DFT results

Calculations on an iron interstitial ($\mathrm{Fe_{i}}$) in cubic ZrC (zirconium carbide) (Fm$\bar{3}$m, cubic) with r²SCAN yield a net Bader charge of iron of 0.46 e, a Fe magnetic moment of 2.08 μ_B, a V$_{rel}$ of 16.9 Å³, a minimum Fe-C distance of 1.97 Å and a minimum Fe-Zr distance of 2.36 Å.

Calculations on an iron dopant on a titanium site ($\mathrm{Fe_{Ti}}$) in orthorhombic TiSi$_2$ (titanium silicide) (Cmcm, orthorhombic) with r²SCAN yield a net Bader charge of iron of 0.27 e, a Fe magnetic moment of 2.39 μ_B, a V$_{rel}$ of -2.7 Å³ and a minimum Fe-Si distance of 2.52 Å.

Calculations on an extra Fe atom in fluorosilicate glass (SiOF) with 7% F (charge -1, mean over cells' lowest sites) with r²SCAN (remark: the glass is a bond-switching model) yield a Q$_B$(Fe) of 0.50 e and a total magnetic moment of 3 μ_B.